| formula | space group | system | functional | no. of unpaired e⁻ (charge +4) | no. of unpaired e⁻ (charge +3) | no. of unpaired e⁻ (charge +2) | no. of unpaired e⁻ (charge +1) | no. of unpaired e⁻ (charge 0) | no. of unpaired e⁻ (charge -2) |
|---|---|---|---|---|---|---|---|---|---|
| orthorhombic ordered W0.5Mo0.5O3 | Amm2, orthorhombic | native O interstitial | r²SCAN with HSE06 band edges | 0.00 | 1 | 0.00 | 1 | 0.00 | 0.00 |